Calculated properties

r2SCAN+rVV10 gives the etch step (*Ge)GeF3 + HF(g) + NH3(g) → *GeH + GeF4(g) + NH3(g) (HF breaking the last Ge-Ge back bond, with NH3 as the proton's relay; once the site has reacted with 2 HF) on Ge(100)-(2×1), with one H on each dimer atom (1.28 nm² cell) (remark: may include the relief of strain in an etched pit) a ZPVE term in ΔEr (sep. reactants → sep. products) of 0.00 eV.